First-principles data

Crystal & Symmetry & System & Theory & Remark & Formation energy [eV] \\
\hline
Na2CdGeO4 & I-4 & neutral vacant Ge site (Va_{Ge}), 40-atom host supercell, chemical potentials taken from the elemental phases & r2SCAN+D3(BJ) & - & 11.33 \\
ordered AlP0.2Sb0.8 & Imm2 & neutral Sb-on-P antisite defect (Sb_{P}), 70-atom host supercell, chemical potentials taken from the elemental phases & LAK & doubtful: it includes the strain energy of another functional's geometry & 0.98 \\